DFT results

Q: What does r2SCAN+rVV10 give for Mg3AsP (P3m1)?
A: The atomic volume is 20 Å³ per atom.

Q: What does DFT-r2SCAN give for monoclinic silicon(II) oxide (P21)?
A: The atomic volume is 15 Å³ per atom.

Task: estimate the DFT-r2SCAN result for AuAl (C2/m).
Answer: atomic volume 18 Å³ per atom

Task: estimate the r2SCAN+U result for monoclinic TiFe2BaO6 (Cm).
Answer: atomic volume 12 Å³ per atom